| Crystal | Space group | Case | Theory | Remark | Result |
|---|---|---|---|---|---|
| PbCd3S4 | Cm | - | GGA-PBEsol | - | bulk modulus 38 GPa |
| MgPb3Sn2Se6 | P3m1 | +5.4% shear strain between [11-20] and [1-100] | GGA-PBEsol | without LO-TO splitting | highest zone-center phonon 247 cm-1 |
| SrLaPd4As4 | Cmmm | - | TM | doubtful: it includes the strain energy of another functional's geometry | energy of mixing from SrPd2As2 and LaPd2As2 in the I4/mmm structure 2.362 meV/atom |
| CaAuSi2 | P63/mmc | - | MACE-MPA-0 (machine-learned potential) | - | formation energy -0.3 eV/atom |